Compound  System  Theory  Remark  Result
R-3c Ti2O3(0001)/R-3m KNdTe2(10-14) interface  -  r2SCAN+rVV10  this method failed a lab check: work of separation  ideal work of separation 1.15 J/m2
Pm-3m NdZn(110)/Pbcn CaB2O4(001) interface  -  r2SCAN+rVV10 with HSE06 band edges  this method failed a lab check: a barrier's change between two metals on one substrate; 4f levels left out  electron Schottky barrier 2.14 eV; hole Schottky barrier 5.08 eV
InAs0.4375P0.5625/InP0.8125Sb0.1875 on GaSb(001)  -  HSE06 + spin-orbit coupling  -  conduction band offset (InP0.8125Sb0.1875 relative to InAs0.4375P0.5625) 0.132 eV; valence band offset (InAs0.4375P0.5625 relative to InP0.8125Sb0.1875) -0.119 eV; calculated bandgap of InAs0.4375P0.5625 0.645 eV; calculated bandgap of InP0.8125Sb0.1875 0.658 eV
P63/mmc Ru(10-10) on Pnnm FeAs2(010)  -  r2SCAN+rVV10  this method failed a lab check: work of separation  ideal work of separation 3.05 J/m2
Ca dissolved in Ni at 550 K  -  r2SCAN meta-GGA  -  GB segregation free energy -1.521 eV; most negative segregation energy -1.682 eV; solute relaxation volume 11.502 Å3
R-3m KBiS2(11-20)/R-3m KLaTe2(10-11) stack  -  r2SCAN+rVV10 with HSE06 band edges  -  valence band offset (KBiS2 relative to KLaTe2) -0.90 eV
I-42d CdSiAs2(110)/F-43m InSb(110) interface  -  r2SCAN+rVV10  -  ideal work of separation 0.66 J/m2; minimum interfacial distance 2.63 Å; interfacial dipole shift 0.37 eV
c-BN(110) covered by ZrAg  -  r2SCAN meta-GGA  -  interface energy E_int 2.40 J/m2
Si(111) covered by TaSi2, with C segregation  -  r2SCAN meta-GGA  -  interface energy E_int 1.95 J/m2
TaAl3 on c-BN(001)  -  r2SCAN meta-GGA  -  interface energy E_int 3.23 J/m2
interface of ZnSSe (Se content 62.5%) with HgZnS (Hg content 31.25%) grown on Hg0.3125Zn0.6875S(001)  -  HSE06 + spin-orbit coupling  -  conduction band offset (Hg0.3125Zn0.6875S relative to ZnS0.375Se0.625) -0.733 eV; valence band offset (ZnS0.375Se0.625 relative to Hg0.3125Zn0.6875S) 0.211 eV; calculated bandgap of ZnS0.375Se0.625 2.625 eV; calculated bandgap of Hg0.3125Zn0.6875S 2.103 eV
H_i at the Al(001)/Si(001) interface  1.69×10¹⁴ per cm²  HSE06 hybrid DFT  the contact is strongly strained; an idealized interface; the same calculation in r2SCAN failed its lab check  energy of an interstitial in Si away from the interface, relative to the main interface site 1.40 eV; E_rel of the interface interstitial vs. the main interface site 0.00 eV; energy of an interstitial in Al away from the interface, relative to the main interface site 0.53 eV
Fm-3m Ir(110)/I-43d Bi4Ge3O12(110) interface  -  r2SCAN+rVV10 with HSE06 band edges  this method failed a lab check: a barrier's change between two metals on one substrate  hole Schottky barrier 2.32 eV
interfacial Ru_Ni in NiSi(010)/Si(001)  1.69×10¹⁴ per cm²  HSE06 hybrid DFT  an idealized interface; the same calculation in r2SCAN failed its lab check  solute energy relative to the main interface site (substituted for Ni, second atomic layer on the NiSi side) 0.00 eV; site energy when replacing nickel in the interior of NiSi, with the main interface site taken as zero 0.34 eV
P6/mmm SrPd5(10-10) on Fm-3m SnTe(111)  -  r2SCAN+rVV10  -  minimum interfacial distance 2.54 Å; interfacial dipole shift 1.19 eV
I4/mmm MoSi2(001)/Cmcm HfSi2(010) interface  -  r2SCAN+rVV10  -  minimum interfacial distance 2.49 Å